First-principles data

With r2SCAN+U, we obtain for monoclinic Sm2MnInO6 in #14 a formation energy of -2.92 eV/atom.